r2SCAN+rVV10 gives wurtzite GaN with Zn on 4.17% of the cation sites and Si on 4.17% of the cation sites (stress-free, one quasi-random Ga44Zn2Si2N48 cell, uniform polarization reversal through the layered hexagonal structure) (remark: not checked against measurements) a switching barrier Eb of 486.5 meV per formula unit, a ΔE(reversed − initial), same dopant site occupancy of 0.1 meV per formula unit and a spontaneous polarization Ps (half the switched charge along c) of 135.0 μC/cm2.
r2SCAN+rVV10 predicts that polar orthorhombic (Pca21) ZrO2 with Ca on 3.12% of the cation sites and compensating vacancies on 1.56% of the O sites ((001) film at +2% biaxial strain, one quasi-random Zr31CaO63 cell, uniform polarization reversal through the tetragonal structure) (remark: not checked against measurements; the tetragonal structure is no minimum here, so the path may pass by others) has a switching barrier Eb of 31.0 meV per formula unit, a ΔE(reversed − initial), same dopant site occupancy of 10.3 meV per formula unit and a spontaneous polarization Ps (half the switched charge along c) of 41.3 μC/cm2.
r2SCAN+rVV10 predicts that the polar o-phase of Hf₀.₅Zr₀.₅O₂ (Pca2₁) ((001) thin film, in-plane biaxial strain -2%, one Hf₁₆Zr₁₆O₆₄ quasirandom supercell, homogeneous ferroelectric switching with the path passing through the tetragonal polymorph) (remark: not checked against measurements) has a switching barrier Eb of 66.3 meV per formula unit and a spontaneous polarization Ps (half the switched charge along c) of 60.5 μC/cm2.
PBEsol predicts that the polar o-phase of HfO₂ (Pca2₁) ((011) layer, +3% biaxial strain, lowest polarization-inversion path found with no constraint on the path, 32 formula units) (remark: not checked against measurements) has a switching barrier Eb of 21.5 meV per formula unit.
PBEsol gives polar orthorhombic (Pca21) Hf0.5Zr0.5O2 with Ca on 3.12% of the cation sites and compensating vacancies on 1.56% of the O sites ((111) film at +1% biaxial strain, one quasi-random Zr16Hf15CaO63 cell, uniform polarization reversal through the tetragonal structure) (remark: not checked against measurements) a switching barrier Eb of 38.1 meV per formula unit, a ΔE(reversed − initial), same dopant site occupancy of 12.1 meV per formula unit and a spontaneous polarization Ps (half the switched charge along c) of 47.4 μC/cm2.
LDA predicts that polar orthorhombic (Pca21) Hf0.5Zr0.5O2 with Zn on 6.25% of the cation sites and compensating vacancies on 3.12% of the O sites (stress-free, one quasi-random Hf15Zr15Zn2O62 cell, uniform polarization reversal with oxygen crossing the cation planes, through Pbcm) (remark: not checked against measurements) has a switching barrier Eb of 157.5 meV per formula unit, a ΔE(reversed − initial), same dopant site occupancy of 23.3 meV per formula unit and a spontaneous polarization Ps (half the switched charge along c) of 69.8 μC/cm2.
PBEsol predicts that polar orthorhombic (Pca21) Hf0.5Zr0.5O2 with Sc on 6.25% of the cation sites, compensating vacancies on 1.56% of the O sites and uncompensated vacancies on 1.56% of the O sites (stress-free, one quasi-random Hf15Zr15Sc2O62 cell, uniform polarization reversal with oxygen crossing the cation planes, through Pbcm) (remark: not checked against measurements) has a switching barrier Eb of 147.2 meV per formula unit, a ΔE(reversed − initial), same dopant site occupancy of 7.4 meV per formula unit and a spontaneous polarization Ps (half the switched charge along c) of 66.2 μC/cm2.
r2SCAN predicts that polar orthorhombic (Pca21) ZrO₂ with Al on 6.25% of the cation sites and compensating vacancies on 1.56% of the O sites (uniform cation-plane-crossing switching path through Pbcm (oxygen crosses), (111) film, ε_biax = +1%, one quasirandom Zr₃₀Al₂O₆₃ cell) (remark: not checked against measurements) has a switching barrier Eb of 154.3 meV per formula unit, a ΔE(reversed − initial), same dopant site occupancy of 16.9 meV per formula unit and a spontaneous polarization Ps (half the switched charge along c) of 76.8 μC/cm2.
LDA gives Lu-substituted wurtzite Ga₀.₇₅Sc₀.₂₅N (12.5% cation-site substitution) (zero stress, one Ga₃₀Sc₁₂Lu₆N₄₈ SQS supercell, coherent switching path through the planar layered-hexagonal structure) (remark: not checked against measurements) a switching barrier Eb of 161.0 meV per formula unit, a ΔE(reversed − initial), same dopant site occupancy of 3.5 meV per formula unit and a spontaneous polarization Ps (half the switched charge along c) of 111.1 μC/cm2.
LDA predicts that wurtzite GaN with Sc on 16.7% of the cation sites, with the dopants filling adjacent basal planes in turn (stress-free, Ga40Sc8N48 cell, lowest unconstrained path found for polarization reversal in 48 formula units) (remark: not checked against measurements) has a switching barrier Eb of 96.5 meV per formula unit.
r2SCAN+rVV10 predicts that HfO₂ (polar orthorhombic, No. 29) doped with Nb on 12.5% of cation sites and N on 6.25% of anion sites (σ = 0, Hf₂₈Nb₄O₆₀N₄ SQS (one configuration), homogeneous P reversal through Pbcm, O anions traversing the metal planes) (remark: not checked against measurements) has a switching barrier Eb of 150.9 meV per formula unit, a ΔE(reversed − initial), same dopant site occupancy of 11.6 meV per formula unit and a spontaneous polarization Ps (half the switched charge along c) of 67.5 μC/cm2.
HSE06 on r2SCAN+rVV10 geometries predicts that polar orthorhombic (Pca21) ZrO2 with Mo on 6.25% of the cation sites and compensating vacancies on 3.12% of the cation sites (stress-free, one quasi-random Zr29Mo2O64 cell, uniform polarization reversal with the polar and spacer layers swapping roles) (remark: not checked against measurements; the saddle didn't fully converge; the band's highest image may be no saddle; may be too low, as this method's own top may lie elsewhere; another path to the same state is lower) has a switching barrier Eb of 24.8 meV per formula unit.
HSE06 on r2SCAN+rVV10 geometries predicts that wurtzite-type AlN with B substituting 25% of the cations in c-axis-oriented columns (mechanically free, Al₃₆B₁₂N₄₈ cell, homogeneous polarity inversion along the layered hexagonal pathway) (remark: not checked against measurements) has a switching barrier Eb of 474.0 meV per formula unit.
HSE06 on r2SCAN+rVV10 geometries predicts that Si-alloyed polar Pca2₁ ZrO₂ with Si on 6.25% of cation sites (uniform cation-plane-crossing switching path through Pbcm (oxygen crosses), (111) film, ε_biax = -1%, one quasirandom Zr₃₀Si₂O₆₄ cell) (remark: not checked against measurements) has a switching barrier Eb of 179.4 meV per formula unit.
r2SCAN gives polar orthorhombic (Pca21) ZrO₂ with Y on 6.25% of the cation sites and compensating vacancies on 1.56% of the O sites (uniform cation-plane-crossing switching path through Pbcm (oxygen crosses), (111) film, ε_biax = -1%, one quasirandom Zr₃₀Y₂O₆₃ cell) (remark: not checked against measurements) a switching barrier Eb of 139.3 meV per formula unit, a ΔE(reversed − initial), same dopant site occupancy of 5.2 meV per formula unit and a spontaneous polarization Ps (half the switched charge along c) of 67.0 μC/cm2.
HSE06 on r2SCAN+rVV10 geometries predicts that Lu-substituted wurtzite Al₀.₆₇Sc₀.₃₃N (12.5% cation-site substitution) (cell relaxed to zero stress, single Al₂₆Sc₁₆Lu₆N₄₈ SQS, lowest-energy polarization inversion path found with no imposed uniformity, 48 f.u.) (remark: not checked against measurements) has a switching barrier Eb of 51.2 meV per formula unit.
PBEsol predicts that wurtzite AlN with In on 16.7% of the cation sites (stress-free, one quasi-random Al40In8N48 cell, lowest unconstrained path found for polarization reversal in 48 formula units) (remark: not checked against measurements) has a switching barrier Eb of 90.7 meV per formula unit.
HSE06 on r2SCAN+rVV10 geometries predicts that wurtzite-type AlN with Y substituting 25% of the cations in c-axis-oriented columns (mechanically free, Al₃₆Y₁₂N₄₈ cell, homogeneous polarity inversion along the layered hexagonal pathway) (remark: not checked against measurements) has a switching barrier Eb of 298.3 meV per formula unit.
r2SCAN+rVV10 predicts that wurtzite AlN alloyed with Ca and Ti at 12.5% and 12.5% of the cation sites, respectively (zero stress, one Al₃₆Ca₆Ti₆N₄₈ SQS supercell, coherent switching path through the planar layered-hexagonal structure) (remark: not checked against measurements) has a switching barrier Eb of 166.5 meV per formula unit, a ΔE(reversed − initial), same dopant site occupancy of -4.8 meV per formula unit and a spontaneous polarization Ps (half the switched charge along c) of 122.5 μC/cm2.
r2SCAN gives polar orthorhombic (Pca21) Hf₀.₅Zr₀.₅O₂ with Ba on 3.12% of the cation sites and compensating vacancies on 1.56% of the O sites (cell relaxed to zero stress, single Zr₁₆Hf₁₅BaO₆₃ SQS, lowest-energy polarization inversion path found with no imposed uniformity, 32 f.u.) (remark: not checked against measurements) a switching barrier Eb of 55.9 meV per formula unit.
PBEsol gives polar orthorhombic (Pca21) ZrO2 with Te on 6.25% of the cation sites (stress-free, one quasi-random Zr30Te2O64 cell, uniform polarization reversal with oxygen crossing the cation planes, through Pbcm) (remark: not checked against measurements) a switching barrier Eb of 146.1 meV per formula unit, a ΔE(reversed − initial), same dopant site occupancy of 0.0 meV per formula unit and a spontaneous polarization Ps (half the switched charge along c) of 69.5 μC/cm2.
LDA predicts that polar orthorhombic (Pca21) ZrO₂ with Mg on 3.12% of the cation sites and compensating vacancies on 1.56% of the O sites (uniform cation-plane-crossing switching path through Pbcm (oxygen crosses), (111) film, ε_biax = -1%, one quasirandom Zr₃₁MgO₆₃ cell) (remark: not checked against measurements) has a switching barrier Eb of 123.0 meV per formula unit, a ΔE(reversed − initial), same dopant site occupancy of 0.0 meV per formula unit and a spontaneous polarization Ps (half the switched charge along c) of 64.7 μC/cm2.
r2SCAN predicts that wurtzite Al0.75Sc0.25N with La on 12.5% of the cation sites (stress-free, one quasi-random Al30Sc12La6N48 cell, lowest unconstrained path found for polarization reversal in 48 formula units) (remark: not checked against measurements) has a switching barrier Eb of 39.7 meV per formula unit.
r2SCAN gives polar orthorhombic (Pca21) HfO2 with Zr on 50% of the cation sites (stress-free, one quasi-random Hf16Zr16O64 cell, uniform polarization reversal through the tetragonal structure) (remark: not checked against measurements) a switching barrier Eb of 61.1 meV per formula unit, a ΔE(reversed − initial), same dopant site occupancy of -0.1 meV per formula unit and a spontaneous polarization Ps (half the switched charge along c) of 52.0 μC/cm2.